Computed values

| compound | space group | system | functional | maximum displacement of a host atom from its unrelaxed position [Å] |
|---|---|---|---|---|
| alpha-germanium(II) telluride | #160 | neutral interstitial Te (Te_{i}), cell size N_atoms = 32 | GGA-PBEsol | 2.807 |
| trigonal Si2CGe | #156 | neutral interstitial O atom (O_{i}), cell size N_atoms = 32 | GGA-PBE | 0.521 |
| wurtzite GaP | P63mc | neutral P interstitial, 36-atom cell | GGA-PBEsol | 1.241 |
| rhombohedral ordered Hf0.5Zr0.5C | #166 | neutral interstitial O atom (O_{i}), cell size N_atoms = 28 | GGA-PBEsol | 0.157 |